Calculated properties

* an O vacancy with added NH near the interface of amorphous HfO2 on amorphous In2O3, 0.6 Å into the amorphous In2O3 from interface 1: TASK (remark: one site in one model; a metastable level in HSE06; the glass itself may hold the carrier; the passivant doesn't stay bonded at the defect; the defect moves or rebonds away from this site; includes a wider rearrangement of the stack; the same calculation in HSE06 missed its lab check) (+5/+4) charge transition level above the VBM of amorphous In2O3 1.12 eV, (+4/+3) charge transition level above the VBM of amorphous In2O3 0.48 eV